crystal	case	method	remark	core-level F 1s binding energy (from the vacuum level of the adsorbate-free surface, calibrated to one measured line) [eV]
fluorinated monoclinic HfO2(-111) with a surface F density of 18.3 × 10¹⁴ cm⁻²	F atom (bonded to H, and to Hf of the surface; donating an H bond to F) of intact adsorbed HF, areal coverage of 0.76 per square nanometer	PBEsol ΔSCF on r²SCAN+rVV10 geometries	its lab check passed, but had no case like this; the surface is metastable, as it has a lower form; a bond of the surface opens	693.50
OH/H-terminated Si0.5Ge0.5(100) (OH on Si and H on Ge of each dimer, alternating sides along the row)	F atom (bonded to Si of the surface; F-surface Si 1.61 Å; one of 2 alike) of reacted ClF3 (split into Cl (on Si) and 3 × F (on Si)), areal coverage of 0.82 per square nanometer	PBEsol ΔSCF on r²SCAN+rVV10 geometries	one random arrangement of the alloy; other products may be lower	689.43
clean β-Si3N4(0001) surface	F atom (bonded to Si; the higher in binding energy of 2 such) of intact adsorbed SiF4, areal coverage of 0.67 per square nanometer	HSE06 ΔSCF on r²SCAN+rVV10 geometries	its lab check passed, but had no case like this; the surface is metastable, as it has a lower form; partly dissociated, with a bond stretched by over 18%; at best metastable, as a reacted form is lower	693.32